DFT results

Crystal & Symmetry & Case & Method & Result \\
\hline
CsCl-type ruthenium aluminide & - & (110) surface, 12.7 Å film & PBEsol & density of states N(E) averaged over approximately E_F ± 0.2 eV 0.922 states/eV per atom \\
GeN4Si2 & P2_1/m, no. 11 & (010) surface, 7.4 Å film & PET-OMAD-S (machine-learned potential) & E_surf 2.55 J m⁻² \\
Mg2STe & P-6m2, no. 187 & - & PBE & volume 22.3 Å³/atom \\
Al2CoIr & - & (110) film, about 8 Å thick & PBEsol & WF 5.02 eV \\